Simulation summary

* Ca-Cu-Zn compound CaCu2Zn2 (I4/mmm): PET-OMat-S (machine-learned potential) ΔH_f -0.17 eV/atom
* HfScTa4 (F-43m): HSE06 hybrid DFT ΔH_f 0.22 eV/atom